Simulation summary

rVV10 gives a $\mathrm{Te_{I}}$ center (site 1 of 2) in H$_{2}$I$_{3}$ [Fdd2] (sublattice concentration 1/18) (remark: doubtful) a mean density of states in a window of roughly ±0.4 eV centred on E$_{F}$ of 0.237 states/eV per atom. vdW-DF2 gives a neutral $\mathrm{O_{i}}$ center in Ba$_{2}$Rh [P4$_{2}$/mnm] (24-atom host supercell) a mean density of states in a window of roughly ±0.4 eV centred on E$_{F}$ of 0.683 states/eV per atom. N12 gives a neutral $\mathrm{v_{Sc}}$ center (next to 6 Ag, 2 Cu and 6 Sc) in Ag$_{5}$CuSc$_{6}$ [Immm] (24-atom host supercell) a mean density of states in a window of roughly ±0.4 eV centred on E$_{F}$ of 1.022 states/eV per atom. HSE06 hybrid DFT predicts that AlNiTi$_{2}$ [P4/mmm] has a mean density of states in a window of roughly ±0.4 eV centred on E$_{F}$ of 0.754 states/eV per atom. HSE06 hybrid DFT predicts that a $\mathrm{Ag_{Fe}}$ center in L12-ordered Fe$_{3}$Pt (sublattice concentration 1/24) (remark: doubtful: the cells may differ in a second way, such as a distortion that only some of them made, so their differences needn't come from the stated change) has a mean density of states in a window of roughly ±0.4 eV centred on E$_{F}$ of 0.353 states/eV per atom, a DOS spin polarization near E$_{F}$ of -48.59 %, a total spin moment per cell of 74.96 Bohr magnetons and a largest single-site spin moment (m$_{max}$) of 3.442 Bohr magnetons. DFT (PBEsol) predicts that a $\mathrm{Mn_{Ru}}$ center in Hf$_{2}$RuSi$_{2}$ [C2/m] (sublattice concentration 1/6) has a mean density of states in a window of roughly ±0.4 eV centred on E$_{F}$ of 0.505 states/eV per atom. BLYP gives a $\mathrm{Si_{Ga}}$ center (site 2 of 3) in Ga$_{4}$IrPd$_{3}$Y$_{2}$ [P$\bar{4}$m2] (sublattice concentration 1/12) a mean density of states in a window of roughly ±0.4 eV centred on E$_{F}$ of 0.550 states/eV per atom. r2SCAN meta-GGA predicts that a neutral $\mathrm{Gd_{Cu}}$ center in Cu$_{2}$GdO$_{4}$ [I4$_{1}$/a] (28-atom host supercell) has a mean density of states in a window of roughly ±0.4 eV centred on E$_{F}$ of 0.189 states/eV per atom, a DOS spin polarization near E$_{F}$ of 87.91 %, a total spin moment per cell of 39 Bohr magnetons and a largest single-site spin moment (m$_{max}$) of 6.941 Bohr magnetons. r²SCAN+SOC predicts that a $\mathrm{In_{Ag}}$ center in Ag$_{2}$PtY [I4/mmm] (sublattice concentration 1/18) has a mean density of states in a window of roughly ±0.4 eV centred on E$_{F}$ of 0.300 states/eV per atom. DFT (PBEsol) gives a neutral $\mathrm{v_{S}}$ center in CHfSZr [P$\bar{3}$m1] (32-atom host supercell) a mean density of states in a window of roughly ±0.4 eV centred on E$_{F}$ of 0.255 states/eV per atom. MS2 predicts that Al$_{2}$C$_{3}$N$_{3}$Ti$_{8}$ [P3m1] has a mean density of states in a window of roughly ±0.4 eV centred on E$_{F}$ of 0.409 states/eV per atom. DFT (PBEsol) predicts that a neutral Sc vacancy in Sc3SiC [Pm-3m] (40-atom cell) has a mean density of states in a window of roughly ±0.4 eV centred on E$_{F}$ of 0.372 states/eV per atom. DFT (PBEsol) predicts that a $\mathrm{Cu_{Pt}}$ center in Mg$_{5}$PtY [Cmcm] (sublattice concentration 1/6) has a mean density of states in a window of roughly ±0.4 eV centred on E$_{F}$ of 0.488 states/eV per atom. DFT (PBEsol) predicts that Zr substituting for Ti in MoSi2-type Ti2Pd [I4/mmm] (1 in 18) has a mean density of states in a window of roughly ±0.4 eV centred on E$_{F}$ of 0.770 states/eV per atom. HSE06 hybrid DFT gives a neutral $\mathrm{O_{i}}$ center in IrO$_{4}$Ru [Cmmm] (24-atom host supercell) a mean density of states in a window of roughly ±0.4 eV centred on E$_{F}$ of 0.290 states/eV per atom. r²SCAN+SOC gives a $\mathrm{Zr_{Hf}}$ center (site 1 of 5) in GaHf$_{12}$In$_{3}$ [P4/mmm] (sublattice concentration 1/24) a mean density of states in a window of roughly ±0.4 eV centred on E$_{F}$ of 0.803 states/eV per atom. HSE06 hybrid DFT predicts that a $\mathrm{Cd_{Al}}$ center (next to 2 Al, 3 Mg and 6 Zr) in AlMgZr [P$\bar{6}$2m] (sublattice concentration 1/9) has a mean density of states in a window of roughly ±0.4 eV centred on E$_{F}$ of 0.441 states/eV per atom. r²SCAN+D3(BJ)-ATM gives AgMoRu$_{5}$W [Amm2] a mean density of states in a window of roughly ±0.4 eV centred on E$_{F}$ of 0.725 states/eV per atom. revTPSS predicts that a neutral $\mathrm{v_{Se}}$ center (next to 3 W) in S$_{4}$Se$_{4}$TaW$_{3}$ [Pmm2] (24-atom host supercell) has a mean density of states in a window of roughly ±0.4 eV centred on E$_{F}$ of 0.349 states/eV per atom. DFT (PBEsol) gives a neutral $\mathrm{Hf_{Ru}}$ center in FeGaHfRu [F$\bar{4}$3m] (32-atom host supercell) a mean density of states in a window of roughly ±0.4 eV centred on E$_{F}$ of 0.903 states/eV per atom, a DOS spin polarization near E$_{F}$ of -33.43 %, a total spin moment per cell of 3.493 Bohr magnetons and a largest single-site spin moment (m$_{max}$) of 0.558 Bohr magnetons. DFT-LDA gives a $\mathrm{Ru_{Fe}}$ center (site 1 of 2) in Fe$_{4}$Ir$_{7}$Ni [P$\bar{3}$m1] (25% Ru-doped) a mean density of states in a window of roughly ±0.4 eV centred on E$_{F}$ of 1.254 states/eV per atom, a DOS spin polarization near E$_{F}$ of -3.08 %, a total spin moment per cell of 5.107 Bohr magnetons and a largest single-site spin moment (m$_{max}$) of 2.418 Bohr magnetons. DFT (PBEsol) predicts that a neutral $\mathrm{v_{Ga}}$ center in GaIrRhTi [I$\bar{4}$m2] (32-atom host supercell) has a mean density of states in a window of roughly ±0.4 eV centred on E$_{F}$ of 0.360 states/eV per atom. HSE06 hybrid DFT gives AuBiNi$_{3}$Sn$_{2}$ [P1] a mean density of states in a window of roughly ±0.4 eV centred on E$_{F}$ of 0.350 states/eV per atom. HSE06 hybrid DFT predicts that Ta8Nb3 [C2/m] has a mean density of states in a window of roughly ±0.4 eV centred on E$_{F}$ of 1.120 states/eV per atom. r²SCAN-L predicts that a $\mathrm{Sb_{Pd}}$ center in Pd (palladium) (sublattice concentration 1/27) has a mean density of states in a window of roughly ±0.4 eV centred on E$_{F}$ of 1.518 states/eV per atom. r²SCAN+SOC predicts that Ga substituting for Sn (site 4 of 6) in AuCuInSn3 [P3m1] (1 in 18) has a mean density of states in a window of roughly ±0.4 eV centred on E$_{F}$ of 0.373 states/eV per atom. HSEsol predicts that PdCu2Se4 [Imma] has a mean density of states in a window of roughly ±0.4 eV centred on E$_{F}$ of 0.454 states/eV per atom. DFT (PBEsol) predicts that a $\mathrm{Ga_{Zn}}$ center in Au$_{3}$SrZn$_{2}$ [P6/mmm] (sublattice concentration 1/12) has a mean density of states in a window of roughly ±0.4 eV centred on E$_{F}$ of 0.403 states/eV per atom. BEEF-vdW predicts that a neutral $\mathrm{v_{Ir}}$ center (site 1 of 3) in Ir$_{4}$MnSi$_{3}$Y$_{2}$ [P$\bar{4}$m2] (30-atom host supercell) (remark: not the ground state) has a mean density of states in a window of roughly ±0.4 eV centred on E$_{F}$ of 0.617 states/eV per atom, a DOS spin polarization near E$_{F}$ of -5.26 %, a total spin moment per cell of 9.634 Bohr magnetons and a largest single-site spin moment (m$_{max}$) of 3.263 Bohr magnetons. r²SCAN+SOC gives a neutral $\mathrm{Pd_{Pt}}$ center in Pd$_{3}$Pt$_{3}$Rh [R$\bar{3}$] (28-atom host supercell) a mean density of states in a window of roughly ±0.4 eV centred on E$_{F}$ of 1.497 states/eV per atom. GFN1-xTB (tight binding) predicts that a neutral $\mathrm{Ge_{Si}}$ center (site 1 of 3) in CGeSi$_{3}$ [R$\bar{3}$m] (40-atom host supercell) has a mean density of states in a window of roughly ±0.4 eV centred on E$_{F}$ of 0.098 states/eV per atom. r2SCAN meta-GGA gives a neutral $\mathrm{Ti_{Ca}}$ center in CaGeIr$_{2}$Ti [I$\bar{4}$m2] (25-atom host supercell) a mean density of states in a window of roughly ±0.4 eV centred on E$_{F}$ of 0.632 states/eV per atom.